Computed values

| Compound | Space group | Theory | Splitting of the top two valence bands [eV] |
|---|---|---|---|
| calcium metasilicate | C2/c, No. 15 | r2SCAN meta-GGA | 0.12 |